Computed values

Formula & Space group & Functional & Result \\
\hline
Mg2MnB6 & Pbam, orthorhombic & r²SCAN & 3d orbital population per Mn atom (occupied states) 5.7; centre of gravity of the occupied Mn 3d states with respect to the Fermi energy -2.99 eV; 2p orbital population per B atom (occupied states) 2.8; centre of gravity of the occupied B 2p states with respect to the Fermi energy -4.43 eV \\
Rb2HfI5Br & I4mm & r2SCAN+rVV10 & 4p orbital population per Rb atom (occupied states) 6.0; centroid of the occupied Rb 4p PDOS (E_VBM = 0) -10.43 eV; 5d orbital population per Hf atom (occupied states) 2.6; 5p orbital population per I atom (occupied states) 5.4; centroid of the occupied I 5p PDOS (E_VBM = 0) -1.61 eV; 4p orbital population per Br atom (occupied states) 5.4 \\
Ca5Bi2 & C2/c, monoclinic & r2SCAN+rVV10 & 6s orbital population per Bi atom (occupied states) 1.9; centre of gravity of the occupied Bi 6s states with respect to the Fermi energy -11.24 eV; 6p orbital population per Bi atom (occupied states) 4.9; centre of gravity of the occupied Bi 6p states with respect to the Fermi energy -2.75 eV \\
Pt3AuSn6 & R-3m, rhombohedral & r²SCAN & 5d orbital population per Pt atom (occupied states) 9.0; centre of gravity of the occupied Pt 5d states with respect to the Fermi energy -4.06 eV; 5d orbital population per Au atom (occupied states) 9.6; centre of gravity of the occupied Au 5d states with respect to the Fermi energy -4.83 eV; 5s orbital population per Sn atom (occupied states) 1.5; centre of gravity of the occupied Sn 5s states with respect to the Fermi energy -7.56 eV \\